r2SCAN+rVV10 on rev-vdW-DF2 geometries gives an ordered monolayer of the carboxylic acid C7H6O2 (R-COOH → RCOO* + ½ H2, R = phenyl) on bare Cu(100) surface (remark: not checked against measurements; a small difference, which magnifies errors) a reaction energy per additional molecule as coverage goes from 3.94 to 4.51 nm⁻² (negative if favourable) of -1.5 eV and a reaction energy per additional molecule as coverage goes from 4.51 to 5.26 nm⁻² (negative if favourable) of -1.6 eV.